First-principles data

Be segregated to the coincidence interface between Mo(001) and TiN(001) (one solute atom per 0.79 nm², matched at 8:9 surface cells, rotated by 45°, TiN strained by -0.7% and -0.7%) was studied in r2SCAN meta-GGA (remark: this method missed its lab check; an idealized interface, with no sites tried inside the TiN), where its Rice-Wang change in the work of separation per solute atom (negative if embrittling) (solute on the TiN fracture surface) equals 3.27 eV and its change in the work of separation per area (solute on the TiN fracture surface) equals 0.66 J/m².
the decomposition CHCHC* → CHC* + CH* on θ-CuAl2(101) with Al/Cu termination was studied in optB88-vdW//rev-vdW-DF2 (remark: not checked against measurements), where its reaction energy (each species adsorbed separately) equals 0.96 eV.
Within PBEsol ΔSCF on r2SCAN+rVV10 geometries, a surface Ga atom (bonded to 3 N, and to N of the adsorbate; level with the adsorbate-free surface's top heavy atom) beside intact adsorbed pyridine on bare GaN(10-10) (coverage 1.01 per nm²) (remark: its lab check passed, but had no case like this; its calibration, in a metal, may not carry over) is found to have a core-level Ga 2p3/2 binding energy (from the vacuum level of the adsorbate-free surface, calibrated to one measured line) of 1121.80 eV.
Within r2SCAN ΔSCF on r2SCAN+rVV10 geometries, a C atom (in a molecule with no bond to the surface; bonded to H and 2 C; one of 5 alike) of intact adsorbed benzaldehyde on Si(100)-(2×1) with every dimer capped by one OH and one H, the OH groups aligned on one side of the row (coverage 0.85 per nm²) (remark: not checked against measurements; the surface is metastable, as it has a lower form; at best metastable, as a reacted form is lower; less sure, as electrons probably drifted into a level that the hole pulls down) is found to have a core-level C 1s binding-energy shift (relative to C bonded to H and 2 C in gaseous benzaldehyde, a mean over 5 such atoms) of -0.72 eV and a final-state (screening) part of the C 1s shift (relative to C bonded to H and 2 C in gaseous benzaldehyde, a mean over 5 such atoms) of -1.21 eV.